Computed values

[hybrid DFT (HSE06)] orthorhombic Li5NI2 [Immm], on the lattice of Li5NBr2: mean distance to the closest neighbouring atom = 2.072 Å, ⟨d⟩ from the I site to its 6 NNs = 2.731 Å
[rVV10] orthorhombic Pb3CdSSe3 [Imm2], +2% uniaxial strain along [100]: V/N = 28 Å3/atom
[DFT (PBEsol)] trigonal Ag2CuSn [P3m1]: theoretical VBM–CBM gap = 0.0 eV
[hybrid DFT (HSE06)] monoclinic Pd3Sb4 [C2/m], at 7.5 GPa: theoretical VBM–CBM gap = 0.0 eV
[DFT (PBEsol)] tetragonal PbZnSe2 [I-42d]: theoretical smallest valence-to-conduction band gap at the same k-point = 1.126 eV
[SG4] tetragonal Co6LiZnGa4 [I4/mmm], -0.5% biaxial strain in the (100) plane: theoretical VBM–CBM gap = 0.0 eV
[DFT (PBEsol)] orthorhombic Cd2LaPt [Cmcm]: electronic density of states near the Fermi level (within about 0.2 eV) = 0.417 states/eV per atom
[DFT (PBEsol)] trigonal Au7Si2 [P-3m1]: mass density = 15.81 g cm⁻³, mean distance to the closest neighbouring atom = 2.628 Å, cell parameter a = 4.539 Å, cell length c = 8.444 Å, average distance from the Au site to its first coordination shell = 3.009 Å
[WC] tetragonal V5RuGe2 [P-4m2]: electronic density of states near the Fermi level (within about 0.2 eV) = 0.557 states/eV per atom
[EAM (force field)] tetragonal FePt6Au [I4/mmm]: θD from elastic constants = 252.7 K
[DFT (PBEsol)] monoclinic Cd6S2SeTe3 [Cm], -1% biaxial strain in the (001) plane: V/N = 30 Å3/atom
[DFT (r2SCAN)] rhombohedral Cd3Be5Se4Te4 [R3m]: formation energy per atom = -0.5 eV atom⁻¹
[hybrid DFT (HSE06)] Cs4RbCuO2Se [P4/mmm]: formation energy per atom = -1.1 eV atom⁻¹
[DFT (PBEsol)] triclinic Ag2ZnBr2I2 [P1]: lowest ω_opt(Γ) (< 0 if imaginary) = 28.39 1/cm, direction-averaged optical dielectric constant = 4.700, long-wavelength refractive index n∞ averaged over polarisation directions = 2.168
[DFT (PBEsol)] PuTl3 [Pm-3m]: electronic density of states near the Fermi level (within about 0.4 eV) = 1.774 states/eV per atom, Hill-averaged shear modulus GH = 28.25 GPa, Hill-averaged Young's modulus = 72.75 GPa, highest Gamma-point phonon wavenumber of the calculated cell = 107.2 1/cm, Poisson's ratio from the Hill-averaged bulk and shear moduli = 0.287, speed of sound (longitudinal, polycrystalline) = 2.616 km/s
[r²SCAN+SOC] MgCu2F6 [P-31m]: net spin moment = 0.2 Bohr magnetons per atom
[mBEEF] 1T-Sc2CCl2 [P-3m1] (remark: doubtful: it includes the strain energy of another functional's geometry): formation energy per atom = -1.8 eV atom⁻¹
[DFT (r2SCAN)] Nb2W3Pt [Cmmm]: V/N = 16 Å3/atom
[PET-OMat-S (machine-learned potential)] tetragonal Ti5MnRh4 [P4/mmm]: single-crystal elastic constant C44 = 57.37 GPa, Poisson's ratio from the Hill-averaged bulk and shear moduli = 0.364, speed of sound (longitudinal, polycrystalline) = 5.610 km/s, transverse sound velocity vt of the polycrystalline aggregate = 2.590 km/s, θD from elastic constants = 355.5 K
[hybrid DFT (HSE06)] orthorhombic Y2LuHf3Ir6 [Immm]: theoretical VBM–CBM gap = 0.0 eV
[DFT (r2SCAN)] CuAl2O4 spinel, +1% uniaxial strain along [111] (remark: doubtful: the cells may be in different spin or electronic states, so their differences needn't come from the stated change): electronic density of states near the Fermi level (within about 0.4 eV) = 0.366 states/eV per atom, spin polarisation near the Fermi level = -95.81 %, highest spin moment of any atom = 0.683 μB
[MS-PBEl] rhombohedral Cd3Be2Se3Te2 [R3m], at 4 GPa: V/N = 21 Å3/atom
[DFT (r2SCAN)] Ca3Au2Zn2Sb4 [P-3m1]: V/N = 26 Å3/atom
[DFT (r2SCAN)] orthorhombic TiAgCu2 [Pmm2]: formation energy per atom = 0.1 eV atom⁻¹